DFT results

## clean InP(110), reaction Ga(C2H5)3(g) → Ga(C2H5)2* + C2H5* (dissociative adsorption; Ga(C2H5)2 goes to the P atom and C2H5 to the In atom) at two top atoms that face each other across a trough (bare In and bare P), 1.47 nm² cell
r²SCAN+rVV10 results
QTAIM (Bader) charge of the reacting In atom at the transition state: 0.99 e
QTAIM (Bader) charge of the reacting P atom at the transition state: -0.97 e
QTAIM (Bader) charge of the reacting Ga atom at the transition state: 1.22 e
QTAIM (Bader) charge of the reacting C atom at the transition state: -0.50 e

## bare In0.5Ga0.5As(110), etch step Cl2(g) → Cl (on 1 As) + Cl (on 1 Ga) (Cl2 breaking its Cl-Cl bond), 1.46 nm² cell
r²SCAN+rVV10 results
remark: the alloy is an ordered stand-in; charges from the smooth valence density
net atomic charge of the reacting In in the TS from Bader analysis: 0.72 e
net atomic charge of the reacting Ga in the TS from Bader analysis: 0.80 e